Simulation summary

Compound; Space group; Case; Functional; Remark; Log10 of the vacancies per host atom needed to trap half of the P (100 °C); Log10 of the vacancies per host atom needed to trap half of the P (400 °C); Log10 of the vacancies per host atom needed to trap half of the P (800 °C)
TiSi2; Cmcm; one P atom captured by the Ti monovacancy; r2SCAN meta-GGA; "not checked against measurements; the lowest interstitial has a host atom off its site, which may take a high barrier to reach; in the undisturbed crystal it would dissolve less, bind to vacancies more strongly and perhaps move faster"; -38.2; -21.2; -13.3
Ni2Si; Pnma; one P atom captured by the Si monovacancy; RPBE on rescaled r2SCAN geometries; "not checked against measurements; the lowest interstitial has a host atom off its site, which may take a high barrier to reach; in the undisturbed crystal it would dissolve less, bind to vacancies more strongly and perhaps move faster"; -61.3; -34.3; -21.8